First-principles data

Ca3Ge3Ni2 in Cmcm by DFT (PBEsol) -> mean surface energy of the equilibrium shape 0.88 J/m², share of the equilibrium shape on its main form of face 32 %, flatness of the equilibrium shape 1.25, elongation of the equilibrium shape 1.25, sphericity of the equilibrium shape 0.90, formation energy of a 5 nm particle -0.461 eV per atom
O4SnTi in P-421m by r2SCAN meta-GGA -> mean surface energy of the equilibrium shape 1.05 J/m², share of the equilibrium shape on its main form of face 62 %, flatness of the equilibrium shape 1, elongation of the equilibrium shape 1.59, sphericity of the equilibrium shape 0.87, formation energy of a 5 nm particle -2.452 eV per atom
Ca3In8Li3 in Immm by r²SCAN+rVV10 -> mean surface energy of the equilibrium shape 0.845 J/m², share of the equilibrium shape on its main form of face 26 %, flatness of the equilibrium shape 1.03, elongation of the equilibrium shape 1.06, sphericity of the equilibrium shape 0.96, formation energy of a 5 nm particle -0.289 eV per atom
CHfNb in Imma by r2SCAN meta-GGA -> mean surface energy of the equilibrium shape 2.25 J/m², share of the equilibrium shape on its main form of face 49 %, flatness of the equilibrium shape 1.056, elongation of the equilibrium shape 1.01, sphericity of the equilibrium shape 0.90, formation energy of a 5 nm particle -0.330 eV per atom